1. Ge1 Mn1 O1 S1 (space group P4/nmm, tetragonal): DFT (r2SCAN) O 2p orbital occupancy per atom 5.2, barycentre of the filled part of the O 2p band referenced to the Fermi energy -5.69 eV, S 3p orbital occupancy per atom 4.5, barycentre of the filled part of the S 3p band referenced to the Fermi energy -4.93 eV
2. C$_{14}$H$_{14}$Br$_2$NbO$_4$ (space group C2/c, monoclinic): r2SCAN+rVV10 shifted to the HSE06 gap theoretical absorption onset energy minus bandgap 0.03 eV, photon energy hν at the 10 per micron onset of direct absorption 3.55 eV, α$_{dir}$(589 nm) 0.00 per μm, η$_{max}$ of an ideal 0.5 μm thick solar cell (direct transitions only) 3.4 %
3. Fe10 O11 (space group P-1, triclinic): r2SCAN+U shifted to the HSE06 gap refractive index (589 nm, 36° from c) 2.18, n(589 nm) at 18° from the a axis 2.41, 589 nm refractive index along an indicatrix axis inclined at 56° to b 2.46
4. Ti2FeIr2CuAl2 (space group P-4m2): DFT (r2SCAN) Cu 3d orbital occupancy per atom 9.7, barycentre of the filled part of the Cu 3d band referenced to the Fermi energy -3.64 eV, Al 3p orbital occupancy per atom 2.6, barycentre of the filled part of the Al 3p band referenced to the Fermi energy -3.88 eV
5. Ag1 Ni1 O4 Pt1 (space group Imma, orthorhombic): r2SCAN+U D(E$_F$) 0.24 per eV per atom
6. Si1 Te2 (space group P2$_1$/c, monoclinic): r2SCAN+rVV10 hole mass 11° off the c-axis 0.34 m_e, b-axis hole mass m$_h$,b 0.72 m_e, m$_h$* (11° from a*) 1.2 m_e
7. C$_{13}$H$_{19}$NO$_4$ (space group P2$_1$, monoclinic): r2SCAN+rVV10 C46 -3.4 GPa
8. HfTi2Pd4Sb4 (space group I-42m): DFT (r2SCAN) hole effective mass in the ab plane 0.87 m_e, m$_h$* along c 0.95 m_e